Calculated properties

Crystal, Symmetry, Case, Theory, Minimum distance between the two iodine atoms [Å]
Hg6S5I, "P1, No. 1", dopants close together, DFT (PBE), 5.439